r2SCAN with HSE06 band edges predicts that Hf at the La position (Hf_La) in tetragonal FLaO has a photoluminescence linewidth at room temperature for recombination of a valence-band hole with the defect in charge state 0 of 0.82 eV.
r2SCAN+rVV10 gives the (101) surface plane of C₅H₁₀N₇NaO₂ (space group #2) (H₂O-terminated, with N beneath, from the bulk band edges) an ionization potential (IP) of 7.15 eV.
r2SCAN+rVV10 with HSE06 band edges gives vanadium at the Mg position in ordered Mg₀.₅Cd₀.₅Se (space group #115) a number of unpaired electrons in the +1 charge state of 2 and a number of unpaired electrons in the 0 charge state of 3.
DFT-r2SCAN predicts that the Li–H complex (Li_Ga–Hᵢ) in beta-Ga₂O₃ has a (0/+) charge transition level above the VBM of 0.33 eV and a (-/0) charge transition level above the VBM of 0.59 eV.
DFT-HSE06 predicts that the (310) surface of Li3TiF6 (space group C2/c) (ending in Li over Li2F3, 3 F, Li and LiF2, from the bulk band edges) has an ionization potential (IP) of 5.53 eV.
DFT-r2SCAN predicts that Co2O(PO4) (space group I41/amd) has a magnetization M of 0.00 μB/atom.
DFT-HSE06 predicts that the C–Li complex (C_O–Liᵢ) in low quartz (O₂Si) (remark: the host may rearrange around C_O–Li_i(+3); C_O–Li_i(+3) may not be converged) has a metastable (2+/3+) charge transition level above the VBM of 1.46 eV and a metastable (2+/3+) charge transition level below the CBM of 6.32 eV.
r2SCAN with HSE06 band edges predicts that F at the Se position (F_Se) in BeSe₄Zn₃ (space group #215) (at the chemical potential limit most favorable to the defect) has a defect formation energy ΔHD,q (q = +1, EF = EV) of 0.59 eV, a defect formation energy ΔHD,q (q = -1, EF = EV) of 4.34 eV and a defect formation energy ΔHD,q (q = -2, EF = EV) of 7.61 eV.
r2SCAN+rVV10 gives Bi₂PbS₂Se₂ (space group #166) a layer exfoliation energy of 18.3 meV/Å^2, an exfoliation energy per atom of 39 meV/atom and a single-layer ionization energy (IE) of 6.17 eV.
DFT-r2SCAN predicts that Au hopping between interstitial positions in rhombohedral AlLaO₃ (q=+3) has a migration barrier for 3D diffusion of 3.00 eV.
r2SCAN with HSE06 band edges gives interstitial Ga in CuPt-ordered InGaP2 (space group R3m) (in the growth that favours it most) (remark: further charges may be stable) a formation energy (EF = Eg/2) of 2.98 eV.
DFT-r2SCAN predicts that a dilute Te solute in Er2Ni2Al (space group Immm) (remark: it replaces Al; with a chemical potential of -1.07 eV for the replaced atom) has a heat of solution with respect to the pure elemental solute of -1.63 eV.
PBE0 predicts that the C–Cu complex (C_O–Cuᵢ) in monoclinic HfO₂ (space group #14) (remark: the host may rearrange around C_O–Cu_i(+4); a level of C_O–Cu_i may be missing) has a (0/4+) charge transition level above the VBM of 2.90 eV.
DFT-r2SCAN predicts that a randomly substituted solid solution of Cu₂HgSiSe₃S (space group #31) has an average volume per atom of 21.7 Å3/atom.
DFT-HSE06 predicts that the (10-17) surface of ScIn(BO3)2 (space group R-3) (ending in half a plane of InO2 over BO, from the bulk band edges) has an ionization potential (IP) of 8.32 eV.
r2SCAN+rVV10 with HSE06 band edges predicts that a P vacancy defect (v_P) in Ba₂GeP₂ (space group #14) (4e site, x = 0.24, y = 0.6, z = 0.66, in the growth limit that most favours the defect) (remark: further charges may be stable) has a defect formation energy ΔHD,q (q = +1, EF = EV) of 0.12 eV.